DFT results

| Compound | Space group | Case | Theory | Result |
|---|---|---|---|---|
| TaAl3 | Pm-3m | - | vdW-DF3-opt1 | density of states within about 0.2 eV of the Fermi level 0.556 states/eV per atom; mean Fermi velocity 5.652 10⁵ m/s |
| Zr3Ag2AuAl3 | P-62m | on the lattice of Zr3Rh2AuAl3 | SCAN | density of states within about 0.2 eV of the Fermi level 0.545 states/eV per atom |
| SnAu2Ba2 | Immm | -3% (100) biaxial strain | DFT (PBEsol) | density of states within about 0.2 eV of the Fermi level 0.367 states/eV per atom; energy relative to the unstrained cell 10.62 meV/atom; mean in-plane stress, positive in tension -2.062 GPa |
| Ni2Mo | Fd-3m | - | OFR2 | density of states within about 0.2 eV of the Fermi level 1.254 states/eV per atom |
| CuSr2Ba | P4mm | - | OFR2 | density of states within about 0.2 eV of the Fermi level 1.060 states/eV per atom |
| HgCu2GeTe2SSe | Cm | under uniaxial strain of -2.4% in the [001] direction | DFT (PBEsol) | density of states within about 0.2 eV of the Fermi level 0.090 states/eV per atom; energy relative to the unstrained cell 2.838 meV/atom; uniaxial stress, positive in tension -1.519 GPa |
| HfZrAg | P4/nmm | - | BLYP | density of states within about 0.2 eV of the Fermi level 1.046 states/eV per atom |
| Ru2MoW | Pmmm | - | HISS | density of states within about 0.2 eV of the Fermi level 0.737 states/eV per atom; mean Fermi velocity 6.474 10⁵ m/s |
| rutile TaO2 | P42/mnm | - | LAK | density of states within about 0.2 eV of the Fermi level 0.355 states/eV per atom |
| Al2ZnNiIr2Zr3 | Amm2 | fixed Ti3Ir2NiZnAl2 cell | HSE06 hybrid DFT | density of states within about 0.2 eV of the Fermi level 0.331 states/eV per atom |
| Sn4NiCo | R-3m | - | HSE12s | density of states within about 0.2 eV of the Fermi level 0.255 states/eV per atom; shear modulus (Hill average) 37.34 GPa; Young's modulus (Hill average) 99.76 GPa; elastic constant C11 154.4 GPa; elastic constant C12 74.79 GPa; elastic constant C13 83.98 GPa |
| ZnRu6Si | P4/mmm | - | DFT-LDA | density of states within about 0.2 eV of the Fermi level 1.052 states/eV per atom |